First-principles data

CHGNet 0.3.0 (machine-learned potential) gives the (010) surface of SnSiO4 (Cmmm) (12.7 Å film) a surface energy per unit area of 1.0 J m⁻². r2SCAN+SOC gives the hexagonal Ta₂AsP (112̄0) surface (P6̄m2) (film 8.3 angstroms in thickness) (remark: doubtful: it includes the strain energy of another functional's geometry) a surface energy per unit area of 2.4 J m⁻².